Calculated properties

Formula; Space group; Case; Theory; Result
Pb2ZrNbO6; #160; In substitutional on Pb (site 1 of 2), site fraction 1/8; r2SCAN; "a-axis lattice constant 5.814 Å; c 14.39 Å; avg. dopant–NN distance (3 neighbors) 2.763 Å; change in average atomic volume -0.267 %"
B1 YP; -; Te substitutional on P, site fraction 1/16; r2SCAN; "a-axis lattice constant 5.712 Å; avg. dopant–NN distance (6 neighbors) 2.991 Å; change in average atomic volume 1.647 %"
HfNbN2; #187; -; r2SCAN; "a-axis lattice constant 3.054 Å; c 16.52 Å"
Co3Ag2; P3m1; -; PBEsol; "a-axis lattice constant 2.645 Å; c 21.54 Å"